DFT results

Task: estimate the HISS result for an H atom in an interstitial position near the boundary between orthorhombic HfO2(100) and amorphous SiO2 (orthorhombic HfO2, 4.0 Å from interface 2, O CN = 1 at q = +1, Hf CN = 3 at q = -1) (remark: one site in one model; a metastable level in HSE06; the H stays a proton, with its electrons on the stack's own atoms; the same calculation in HSE06 missed its lab check).
Answer: thermodynamic transition level (+1/0) with respect to the valence band maximum of orthorhombic HfO2 5.95 eV and thermodynamic transition level (0/-1) with respect to the valence band maximum of orthorhombic HfO2 3.35 eV

Task: estimate the HISS result for an O-vacancy defect near the HfO2(100) (orthorhombic)/Al2O3 (amorphous) interface (site bonded to 1 Al and 2 Hf, 0.1 Å on the orthorhombic HfO2 side of interface 2) (remark: one site in one model; includes a wider rearrangement of the stack; the same calculation in HSE06 missed its lab check).
Answer: thermodynamic transition level (0/-2) with respect to the valence band maximum of orthorhombic HfO2 6.20 eV